Computed values

Task: estimate the SOGGA result for MnNi2PtW2 in No. 99 ((100)-plane biaxial strain: +1.6%).
Answer: net moment 0.00 μB/atom

Task: estimate the DFT (PBEsol) result for Co2Ni3Ru in No. 156.
Answer: density of states within about 0.2 eV of the Fermi level 1.466 states/eV per atom, spin polarisation near the Fermi level -46.54 % and largest spin moment on one atom 1.656 μB

Q: What does PET-OMAD-S (machine-learned potential) give for Al2Nb2TaW3 in No. 5?
A: The energy of formation is -0.10 eV/atom.

Q: What does SevenNet-0 (machine-learned potential) give for Co2Fe5Ge in No. 139?
A: The energy of formation is -0.06 eV/atom.